Calculated properties

Crystal, Symmetry, System, Functional, Result
Rh-Pt-Ag-Cd compound RhPtAg2Cd4, P4/mmm, -, r2SCAN, density 11.42 g/cm³; energy above competing phases 29 meV/atom; cohesive energy 2.83 eV/atom; states at Fermi level 0.41 per eV per atom
Na3CaBiO5 (sodium calcium bismuth oxide), P-1, -, r2SCAN, density 5.00 g/cm³; energy above competing phases 3 meV/atom; cohesive energy 4.06 eV/atom
Ag3C16Cl6Cs3, Pc, no spin, r²SCAN+rVV10, density 3.72 g/cm³; cohesive energy 5.71 eV/atom
zirconium monohydride (ZrH), P4/nmm, -, PBEsol, density 5.98 g/cm³; states at Fermi level 0.61 per eV per atom
LuIrPtIn, F-43m, -, r2SCAN, density 15.56 g/cm³; cohesive energy 5.67 eV/atom; states at Fermi level 0.57 per eV per atom
ScHfOs2, Fm-3m, -, r2SCAN, density 15.02 g/cm³; cohesive energy 7.27 eV/atom; states at Fermi level 0.58 per eV per atom
LiCuGe (lithium copper germanide), P-4m2, -, r2SCAN, density 5.65 g/cm³; energy above competing phases 17 meV/atom; cohesive energy 3.34 eV/atom; states at Fermi level 0.24 per eV per atom
GdScS3 (gadolinium scandium sulfide), Pnma, -, PBE, density 4.57 g/cm³; energy above competing phases -1 meV/atom; cohesive energy 5.42 eV/atom
Cs2SnAs2 (cesium tin arsenide), Ibam, -, PBE, density 4.25 g/cm³; energy above competing phases -40 meV/atom; cohesive energy 2.56 eV/atom
SrCrO2, P4/mmm, -, r2SCAN, density 5.27 g/cm³; energy above competing phases 30 meV/atom; cohesive energy 5.27 eV/atom
Os2CuSnSb4 (osmium copper tin antimonide), I-42m, -, r2SCAN, density 7.84 g/cm³; energy above competing phases 587 meV/atom; cohesive energy 3.66 eV/atom; states at Fermi level 0.72 per eV per atom
C3ILi, P-3, -, r²SCAN+rVV10, density 3.33 g/cm³; energy above competing phases 31 meV/atom; cohesive energy 5.76 eV/atom; states at Fermi level 0.00 per eV per atom
LiNiCuGe (lithium nickel copper germanide), F-43m, -, r2SCAN, density 7.17 g/cm³; energy above competing phases 55 meV/atom; cohesive energy 3.73 eV/atom; states at Fermi level 0.39 per eV per atom
LiScS2 (lithium scandium sulfide), Pm, -, r2SCAN, density 2.66 g/cm³; energy above competing phases 35 meV/atom; cohesive energy 4.87 eV/atom
C5H2NBrCl4, P1, -, r²SCAN+D4, density 2.04 g/cm³; energy above competing phases 222 meV/atom
Ba-Mg-Cu-Sn compound BaMg2Cu2Sn2, R-3m, -, r2SCAN, density 5.43 g/cm³; energy above competing phases 201 meV/atom; cohesive energy 3.04 eV/atom; states at Fermi level 0.36 per eV per atom